DFT (LDA) predicts that Ca₃MgF₈ in Pm3̄m, cubic (remark: doubtful: it includes the strain energy of another functional's geometry) has an excess enthalpy over a mechanical mixture of Fm3̄m CaF₂ and Fm3̄m MgF₂ of 27.85 meV/atom.
DFT-PBEsol gives CaMg₃F₈ in Pm3̄m, cubic (remark: doubtful: the cell and its end members may not have kept one structure) an excess enthalpy over a mechanical mixture of Fm3̄m CaF₂ and Fm3̄m MgF₂ of 35.24 meV/atom.